Calculated properties

| Crystal | Case | Theory | Remark | Energy relative to the start at s = 2.01 Å [meV per 5-atom cell] |
|---|---|---|---|---|
| α-In2Se3-structured Ga2S3 single layer | uniform polarization reversal at fixed lattice, starting with the fourfold metal below and sixfold above, s is the path length over all atoms | r²SCAN+rVV10 | not checked against measurements | 92.1 |